First-principles data

Compound	Space group	Method	Result
Ag12ZnSn3	P4/mmm	r2SCAN	volume 18 Å³ per atom
rhombohedral palladium gold bismuth antimonide (Pd3AuBi6Sb2)	No. 148	r²SCAN+rVV10	density of states at the Fermi level 0.39 per eV per atom